DFT results

When tetragonal Co1 Hf4 P1(101) surface (P4/mcc, #124) (8.1-Å-thick slab) is calculated with MACE-MPA-0 (machine-learned potential), the specific surface energy is 1.8 J/m2.
We ran HISS on trigonal Ag1 Se2 Y1(11-20) surface (P-3m1, #164) (16.1-Å-thick slab) and found that its calculated E_g^dir is 2.750 eV.
We ran SOGGA on neutral Va_Au in tetragonal Au2 Ca1 Si2 (I4/mmm, #139) (calculated in a cell of 25 atoms) and found that its near-Fermi-level density of states (DOS, window half-width ≈ 0.4 eV) is 0.321 states/eV per atom.
We ran DFT (PBEsol) on the (001) surface of Zr2RhAu6 (C2/m) (18.7 Å film) and found that its specific surface energy is 1.7 J/m2.
We ran DFT (r2SCAN) on Ag_Ni in orthorhombic Cu5 Ni2 Pt1 (Pbam, #55) (1-in-8 replacement) and found that its near-Fermi-level density of states (DOS, window half-width ≈ 0.4 eV) is 0.698 states/eV per atom.
We ran rev-vdW-DF2 on an isolated sheet of trigonal S3 Sc2 (P-3m1, #164) (2 monolayers) and found that its CBM depth below vacuum is 5.3 eV.
When O_B in AlB2-type ScB2 (1-in-16 replacement) is calculated with HSE12, the near-Fermi-level density of states (DOS, window half-width ≈ 0.4 eV) is 0.186 states/eV per atom.
When monoclinic ordered PbS0.75Se0.25(010) surface (P21/m, #11) (4.2-Å-thick slab) is calculated with DFT (LDA), the CBM depth below vacuum is 3.5 eV.
When Zn substituting for Si in TaNiSi (R-3m) (1 in 8) is calculated with r²SCAN+SOC, the near-Fermi-level density of states (DOS, window half-width ≈ 0.4 eV) is 0.537 states/eV per atom.
We ran BLYP on La_Nb (next to 5 Au and 9 Nb) in tetragonal Au2 Nb3 (I4/mmm, #139) (1-in-15 replacement) (remark: doubtful: it includes the strain energy of another functional's geometry) and found that its ΔE_sub is 0.8 eV.
We ran optB88-vdW on the (100) surface of Ti2TaAl9 (C2/m) (20.5 Å film) (remark: doubtful: it includes the strain energy of another functional's geometry) and found that its specific surface energy is 1.6 J/m2.
When monoclinic Au4 In1 Sb1 (P2/c, #13) is calculated with DFT (PBEsol), the near-Fermi-level density of states (DOS, window half-width ≈ 0.4 eV) is 0.352 states/eV per atom.
We ran hybrid DFT (HSE06) on a neutral Sc-on-Cu antisite in Sc2ZrNiCu2Al3 (Amm2) (36-atom cell, from the pure elements) (remark: doubtful: it includes the strain energy of another functional's geometry) and found that its E_f is 2.6 eV.
When orthorhombic Bi2 Hf2 Pd1 Ru1 (Fdd2, #43) is calculated with DFT (r2SCAN), the lattice constant a is 9.076 Å, the length of lattice vector b is 9.092 Å and the unit-cell edge length c is 12.79 Å.
We ran DFT (LDA) on Al substituting for Zn (site 5 of 7) in CdZn7Te8 (P3m1) (1 in 21) (remark: doubtful: it includes the strain energy of another functional's geometry) and found that its ΔE_sub is 1.1 eV.
We ran DFT (LDA) on orthorhombic C2 In1 V5 (Immm, #71) (remark: doubtful: it includes the strain energy of another functional's geometry) and found that its enthalpy of formation is -0.3 eV per atom.
We ran r²SCAN+rVV10 on Mn substituting for Ag in AgAlSiSe4 (I-4) (1 in 5) and found that its total spin moment per cell is 4 μB and its largest atomic spin magnetic moment is 3.951 μB.
When neutral Al_Rh in trigonal Al3 Hf3 Pd1 Rh2 (P31m, #157) (pure-element reservoirs, 27-atom supercell) is calculated with DFT (r2SCAN), the E_f is 1.5 eV.
We ran DFT (r2SCAN) on tetragonal B1 Ba1 N3 Sr2 (P4/mmm, #123) and found that its lattice constant a is 3.954 Å, its unit-cell edge length c is 8.557 Å, its density is 4.536 g/cm3, its average nearest-neighbour interatomic distance is 2.023 Å and its ⟨d_NN⟩ for Sr is 2.438 Å.
When neutral Va_Mg (site 1 of 2) in rhombohedral Mg3 Pb4 S7 (R-3m, #166) (pure-element reservoirs, 42-atom supercell) is calculated with r²SCAN+rVV10 (remark: doubtful: it includes the strain energy of another functional's geometry), the E_f is 4.3 eV.
We ran DFT (PBEsol) on hexagonal Fe1 Sb1 V1 (P63/mmc, #194) and found that its net spin moment is 0.2 μB/atom.
We ran DFT (r2SCAN) on SnSiGe2 (P-4m2) and found that its lattice constant a is 4.118 Å and its unit-cell edge length c is 23.43 Å.
We ran SG4 on tetragonal ordered Hf0.8Ti0.2C(100) surface (I4/m, #87) (10.8-Å-thick slab) and found that its near-Fermi-level density of states (DOS, window half-width ≈ 0.2 eV) is 0.196 states/eV per atom.
We ran PET-OMat-S (machine-learned potential) on cubic Al1 Mo2 Ti1 (F-43m, #216) and found that its enthalpy of formation is -0.2 eV per atom.